{"formula": "0.25 ML O(fcc)/Ir(111)-(2×2)", "case": "surface O atom (bonded to Ir, and to Ta of the adsorbate; 0.8 Å above the adsorbate-free surface's top heavy atom) beside reacted TaCl5 (split into Cl4Ta (on Ir and O) and Cl (on Ir)), 0.98 nm⁻² coverage", "xc": "r2SCAN+rVV10", "remark": "other products may be lower", "oxygen–iridium bond length [angstrom]": 2.06, "surface–adsorbate O–Ta bond length [angstrom]": 1.80}